DFT results

NaAgAu₂F₈ (I422, #97)
functional: PET-MAD-S 1.6 (machine-learned potential)
formation energy: -1.6 eV/atom

Pt₄S₃Se₄Te (Pm, #6), freestanding sheet, number of layers: 1
functional: PBE+D3(BJ)
formation energy: -0.3 eV/atom

TiSiC₂ (R3m, #160)
functional: DFT (PBEsol)
remark: doubtful: it includes the strain energy of another functional's geometry
formation energy: -0.1 eV/atom

HfSnS2Se2 (Pm)
functional: DFT-LDA
remark: doubtful: it includes the strain energy of another functional's geometry
formation energy: -0.9 eV/atom

VTiO4 (Cmmm)
functional: DFT-LDA
remark: doubtful: it includes the strain energy of another functional's geometry
formation energy: -3.0 eV/atom

KNaTaNbO₆ (Pmmm, #47)
functional: DFT-LDA
remark: doubtful: it includes the strain energy of another functional's geometry
formation energy: -2.9 eV/atom

Re₃MoTe₈ (Pm, #6)
functional: PBE+D3(BJ)
formation energy: 0.0 eV/atom

CdHgSSe (P3m1, #156)
functional: PET-MAD-S 1.6 (machine-learned potential)
formation energy: -0.5 eV/atom

Ta₂Nb₄O₁₅ (Cm, #8)
functional: LAK
remark: doubtful: it includes the strain energy of another functional's geometry
formation energy: -3.0 eV/atom

FeCo2NiB2 (Fmm2)
functional: PET-OMat-S (machine-learned potential)
formation energy: -0.2 eV/atom

SbPO₄ (antimony phosphate) (P2₁/m, #11)
functional: MACE-MPA-0 (machine-learned potential)
remark: doubtful
formation energy: -2.0 eV/atom

Na₃AgGe₂S₆ (P1, #1)
functional: rSCAN
remark: doubtful: it includes the strain energy of another functional's geometry
formation energy: -0.8 eV/atom

Ga₂AsI (Cm, #8), freestanding sheet, number of layers: 1
functional: PBEsol+D3(BJ)
remark: doubtful: it includes the strain energy of another functional's geometry
formation energy: -0.1 eV/atom

WMoTe₂S₂, freestanding sheet
functional: DFT-LDA
remark: doubtful: it includes the strain energy of another functional's geometry
formation energy: -0.6 eV/atom

GeO₂ (germanium dioxide) (P4₃2₁2, #96)
functional: DFT (PBEsol)
formation energy: -1.7 eV/atom
lab value: GeO2 (phase not stated): formation enthalpy = -580 kJ/mol (298 K)

MgCd₂O₃ (Cm, #8)
functional: DFT (PBE)
formation energy: -1.5 eV/atom